Simulation summary

Cu2Au (Fd-3m) by PET-OMat-S (machine-learned potential) -> volume 13.8 A^3/atom